HSE06 gives RuCoNiAl(100) (space group I4̄m2, #119) (thickness t = 7.2 Å) (remark: doubtful) a workfunction of 4.46 eV.
MS-B86bl gives VPd₂Zn(110) (space group P4/mmm, #123) (thickness t = 7.7 Å) a workfunction of 4.34 eV.
r²SCAN gives BaGa₂Si₂(100) (space group Cmcm, #63) (thickness t = 4.3 Å) a workfunction of 3.26 eV.
LDA predicts that WPtCu(100) (space group P4/nmm, #129) (thickness t = 4.1 Å) has a workfunction of 4.92 eV.
mBEEF predicts that the (010) surface of MoPt5 (space group Cmmm) (11.8 Å film) has a workfunction of 5.37 eV.
r²SCAN gives SrIrCoSi₂(100) (space group I4̄m2, #119) (thickness t = 4.0 Å) a workfunction of 3.76 eV.
HSE06 gives Ag₄Sn(101) (space group I4/m, #87) (thickness t = 7.1 Å) a workfunction of 4.35 eV.
rVV10+SOC gives a two-dimensional structure of UNI (space group P4/nmm, #129) (1-layer slab) (remark: doubtful) a workfunction of 4.38 eV.
HSE06 predicts that PdAgSn₄(101) (space group P4/mmm, #123) (thickness t = 7.6 Å) has a workfunction of 4.23 eV.
HSE06 gives In₄Bi(010) (space group C2/m, #12) (thickness t = 9.4 Å) a workfunction of 3.92 eV.
r²SCAN gives a (101) surface slab of Ta₃B₂ (~9 Å thick, outermost Ta replaced by Nb) a workfunction of 3.79 eV.
HSE06 gives CsRu₂As₂(101) (space group I4/mmm, #139) (thickness t = 7.7 Å) a workfunction of 3.93 eV.
PBEsol predicts that Ti₄AlSiN₂(112̄0) (space group P6̄m2, #187) (thickness t = 5.9 Å) has a workfunction of 3.50 eV.
PBEsol predicts that a (111) surface slab of Pd₂Ni₆N (approximately 8 Å thick, indexed in the ordered unit cell, with Cu on the outermost Ni sites) has a workfunction of 5.11 eV.
LDA gives a sheet of NbMn2S6 (space group C2/m) (1 layer) a workfunction of 5.75 eV.
HSE06 predicts that ZrRh₃Ge₂(101̄0) (space group P6₃/mmc, #194) (thickness t = 3.7 Å) has a workfunction of 4.55 eV.
r²SCAN predicts that La₃Bi₂Te(100) (space group Immm, #71) (thickness t = 9.2 Å) has a workfunction of 3.14 eV.
PBEsol predicts that Pt₂AuAg₈(100) (space group C2/m, #12) (thickness t = 21.0 Å) has a workfunction of 5.03 eV.
HSE06 predicts that a two-dimensional structure of NbW₂S₄Te₂ (space group Cm, #8) (2L) has a workfunction of 5.58 eV.
BEEF-vdW gives Br substituting for S (next to 1 Hf and 2 Zr) in a sheet of HfZrTaS6 (1 in 18) (remark: doubtful: the cells may differ in a second way, such as a distortion that only some of them made, so their differences needn't come from the stated change) a workfunction of 5.39 eV.
vdW-DF-C09 predicts that Mg₃Ir₂PtIn₃(101̄0) (space group P6̄2m, #189) (thickness t = 13.2 Å) has a workfunction of 3.91 eV.
r²SCAN gives Mn₃Sn₂(101̄1) (space group R3̄m, #166) (thickness t = 8.9 Å) (remark: not the ground state; doubtful) a workfunction of 4.40 eV.
r²SCAN gives V₆W₅Mo(001) (space group Immm, #71) (thickness t = 6.4 Å) a workfunction of 4.91 eV.
PBEsol gives Zr₄AuAg(110) (space group P4/mmm, #123) (thickness t = 9.2 Å) a workfunction of 3.83 eV.